Simulation summary

Compound & Space group & Functional & Result \\
\hline
Ti3Au2Al & P4/mmm & r²SCAN & EFG tensor eigenvalue Vzz for Au -20.5 ×10²¹ V/m²; electric field gradient asymmetry η at the gold nucleus 0.00; magnitude of the Au quadrupole coupling constant 271 MHz; highest zero-field quadrupole resonance frequency of the Au nuclei 135 MHz \\
AcIrF7 & P21 & r²SCAN & EFG tensor eigenvalue Vzz for Ir -44.2 ×10²¹ V/m²; electric field gradient asymmetry η at the iridium nucleus 0.01; magnitude of the Ir quadrupole coupling constant 872 MHz; highest zero-field quadrupole resonance frequency of the Ir nuclei 436 MHz \\
AuSnIrS3 & Cmcm & r²SCAN & EFG tensor eigenvalue Vzz for Au 32.6 ×10²¹ V/m²; electric field gradient asymmetry η at the gold nucleus 0.58; magnitude of the Au quadrupole coupling constant 431 MHz; highest zero-field quadrupole resonance frequency of the Au nuclei 228 MHz \\
NiPt6Cu5 & P2/m & r²SCAN & EFG tensor eigenvalue Vzz for Ni 1.98 ×10²¹ V/m²; electric field gradient asymmetry η at the nickel nucleus 0.33; magnitude of the Ni quadrupole coupling constant 7.76 MHz; highest zero-field quadrupole resonance frequency of the Ni nuclei 3.95 MHz \\
Ba3Pt7Au2 & R-3m & r²SCAN & EFG tensor eigenvalue Vzz for Au -28.2 ×10²¹ V/m²; electric field gradient asymmetry η at the gold nucleus 0.00; magnitude of the Au quadrupole coupling constant 373 MHz; highest zero-field quadrupole resonance frequency of the Au nuclei 186 MHz \\
Rb2OsF6 & P-3m1 & r²SCAN & EFG tensor eigenvalue Vzz for Os 38.0 ×10²¹ V/m²; electric field gradient asymmetry η at the osmium nucleus 0.20 \\
BaAgAuSe2 & Cmme & r2SCAN+rVV10 & EFG tensor eigenvalue Vzz for Au -36.1 ×10²¹ V/m²; electric field gradient asymmetry η at the gold nucleus 0.64; magnitude of the Au quadrupole coupling constant 478 MHz; highest zero-field quadrupole resonance frequency of the Au nuclei 255 MHz \\
Rb2CuAuS2 & C2/m & r2SCAN+rVV10 & EFG tensor eigenvalue Vzz for Au -50.0 ×10²¹ V/m²; electric field gradient asymmetry η at the gold nucleus 0.32; magnitude of the Au quadrupole coupling constant 661 MHz; highest zero-field quadrupole resonance frequency of the Au nuclei 336 MHz \\
Ba8RhPd2In & P2/m & r²SCAN & EFG tensor eigenvalue Vzz for In 7.30 ×10²¹ V/m²; electric field gradient asymmetry η at the indium nucleus 0.97; magnitude of the In quadrupole coupling constant 136 MHz; highest zero-field quadrupole resonance frequency of the In nuclei 20.9 MHz \\
Y3IrGa3 & C2/m & r²SCAN & EFG tensor eigenvalue Vzz for Ir -20.7 ×10²¹ V/m²; electric field gradient asymmetry η at the iridium nucleus 0.57; magnitude of the Ir quadrupole coupling constant 408 MHz; highest zero-field quadrupole resonance frequency of the Ir nuclei 215 MHz \\
SrLaAuTe3 & Cmcm & r2SCAN+rVV10 & EFG tensor eigenvalue Vzz for Au -6.81 ×10²¹ V/m²; electric field gradient asymmetry η at the gold nucleus 0.88; magnitude of the Au quadrupole coupling constant 90.1 MHz; highest zero-field quadrupole resonance frequency of the Au nuclei 50.5 MHz \\
Ta4NiPt & P4/mcc & r²SCAN & EFG tensor eigenvalue Vzz for Pt -12.6 ×10²¹ V/m²; electric field gradient asymmetry η at the platinum nucleus 0.00 \\